DFT results

Crystal, Space group, Method, Remark, Result
ZnLiKO2, "P3m1, No. 156", LDA, doubtful: it includes the strain energy of another functional's geometry, formation energy -1.74 eV/atom
InGa2Sb3, C2/m, PBEsol, without LO-TO splitting, highest zone-center phonon 232 cm-1